{"formula": "ZrTaNbRu3", "sg": "P4mm", "xc": "r2SCAN+rVV10", "E_form [eV/atom]": -0.42}